Simulation summary

Ta-Ga compound Ta6Ga5 [P63/mmc, No. 194] / Meep, on r2SCAN / contrast of the mask's dense lines: 95.1 % / mask's difference in best focus between two pitches: 5.4 nm
scandium titanium nitride (Sc3Ti5N8) [R-3m, No. 166] / Meep, on r2SCAN / contrast of the mask's dense lines: 98.3 % / mask's difference in best focus between two pitches: 6.2 nm
CsCl-type RuSi [Pm-3m] / Meep, on r2SCAN / contrast of the mask's dense lines: 99.8 % / mask's difference in best focus between two pitches: 12.6 nm
Sc3SnB [Pm-3m] / Meep, on r2SCAN+rVV10 / contrast of the mask's dense lines: 93.3 % / mask's difference in best focus between two pitches: 13.1 nm
padmaite (BiPdSe) / Meep, on r2SCAN / contrast of the mask's dense lines: 96.5 % / mask's difference in best focus between two pitches: 7.1 nm
titanium nitride (Ti6N5) [C2/m, No. 12] / Meep, on r2SCAN / contrast of the mask's dense lines: 98.1 % / mask's difference in best focus between two pitches: 5.9 nm
manganese palladium indium antimonide (Mn2Pd4InSb) [R-3m, No. 166] / Meep, on r2SCAN / contrast of the mask's dense lines: 97.1 % / mask's difference in best focus between two pitches: 6.6 nm
Y2FeSi2 [C2/m] / Meep, on r2SCAN / contrast of the mask's dense lines: 94.8 % / mask's difference in best focus between two pitches: 6.8 nm